DFT results

cadmium orthoborate (space group P-1) / r²SCAN / computed energy band gap 2.21 eV
BaRuIrO6 (space group P312) / HSE06 / computed energy band gap 1.77 eV